Computed values

Task: estimate the GGA-PBEsol result for CuCNSe [No. 186].
Answer: density 3.663 g/cc, average distance from each atom to its closest neighbor 1.508 Å, cell length a 3.979 Å, unit-cell parameter c 11.14 Å and average distance from the Se site to the atoms in its nearest-neighbour shell 1.824 Å

Task: estimate the r2SCAN meta-GGA result for La2NiZnSi2 [No. 25].
Answer: density 5.870 g/cc, average distance from each atom to its closest neighbor 2.630 Å, cell length a 4.147 Å, cell parameter along the b axis 4.339 Å, unit-cell parameter c 7.203 Å and average nearest-neighbor distance at the 12-coordinate La site 3.234 Å

Q: What does EAM (force field) give for Ta8Ag [No. 139]?
A: The elastic tensor component C44 is 81.45 GPa, the Poisson's ratio from the Hill-averaged bulk and shear moduli is 0.335, the longitudinal sound velocity vl (polycrystalline) is 4.019 km s⁻¹, the transverse sound velocity vt of the polycrystalline aggregate is 2.000 km s⁻¹ and the elastic Debye temperature θD is 254.4 K.

Q: What does HSE06 hybrid DFT give for In3GaAl2N6 [No. 156] (+1.2% biaxial strain in the (0001) plane)?
A: The volume is 13.3 Å³/atom.

Q: What does r2SCAN meta-GGA give for Nb2WSi6 [No. 21] (on the lattice of V2WSi6) (remark: without LO-TO splitting)?
A: The highest Γ-point phonon frequency is 481 cm⁻¹.

Q: What does SG4 give for In2Ga2PSb3 [Cm] (at 3 GPa)?
A: The calculated energy gap is 0.17 eV.

Task: estimate the HSE06 hybrid DFT result for CdHgZn2Se4 [P3m1] (at 2 GPa) (remark: without LO-TO splitting).
Answer: highest Γ-point phonon frequency 235 cm⁻¹

Task: estimate the HSE06 hybrid DFT result for SrCaCd2 [No. 225] (on the lattice of SrCaAg2).
Answer: N(E) within ~0.2 eV of EF 0.551 states/eV per atom and Fermi-surface average of vF 7.956 10⁵ m/s

Task: estimate the GGA-PBEsol result for Mg2CuInS4 [I-42m] (remark: doubtful).
Answer: hole effective mass (harmonic mean over directions) 0.590 m_e

Q: What does SevenNet-l3i5 (machine-learned potential) give for ZrIrAuAl [No. 216]?
A: The volume is 17.0 Å³/atom.

Task: estimate the PET-OMat-S (machine-learned potential) result for Sc3IrGa5 [No. 189].
Answer: E_form -0.72 eV/atom

Task: estimate the r2SCAN meta-GGA result for Pt2AuCu [No. 123].
Answer: E_form -0.04 eV/atom

Task: estimate the HSE06 hybrid DFT result for SrMgCu2Si2 [No. 164].
Answer: E_form -0.26 eV/atom

Task: estimate the r2SCAN meta-GGA result for YGaAl2N4 [No. 25].
Answer: hole effective mass (harmonic mean over directions) 1.558 m_e

Task: estimate the optB88-vdW result for Zr4TiGa [No. 123].
Answer: E_form -0.14 eV/atom

Q: What does GGA-PBEsol give for Ru2Rh [C2/c]?
A: The N(E) within ~0.2 eV of EF is 0.861 states/eV per atom and the (ρλ)_avg over directions is 6.536 10⁻¹⁶ Ω m².

Task: estimate the r2SCAN+SOC result for La4Ga2Al4SnGe [No. 44].
Answer: N(E) within ~0.4 eV of EF 0.421 states/eV per atom

Q: What does r2SCAN+rVV10 give for Lu2CrAuC [P4/mmm] (at 4 GPa) (remark: doubtful: differences from other cells or methods may come from unequal k-meshes, smearings or other settings)?
A: The largest atomic spin magnetic moment is 2.346 μB.

Q: What does TASK give for BaHfSb2O8 [No. 164] (remark: doubtful)?
A: The hole effective mass (harmonic mean over directions) is 2.898 m_e.

Task: estimate the optB88-vdW result for BaLaRuO4 [No. 107].
Answer: N(E) within ~0.2 eV of EF 0.456 states/eV per atom, spin polarization near the Fermi level -31.85 % and largest atomic spin magnetic moment 0.452 μB

Task: estimate the r2SCAN meta-GGA result for Sr2AuSb [P4/mmm].
Answer: c-axis resistivity–mean free path product 12.99 10⁻¹⁶ Ω m²

Q: What does r2SCAN+SOC give for TiV2 [No. 65]?
A: The N(E) within ~0.2 eV of EF is 1.354 states/eV per atom.

Q: What does optB88-vdW give for CaYPt4Zn2 [No. 187]?
A: The N(E) within ~0.2 eV of EF is 0.392 states/eV per atom.

Q: What does PET-OMat-S (machine-learned potential) give for AlB2-type ScB2 (-1.6% biaxial strain in the (0001) plane) (remark: without LO-TO splitting)?
A: The highest Γ-point phonon frequency is 810 cm⁻¹.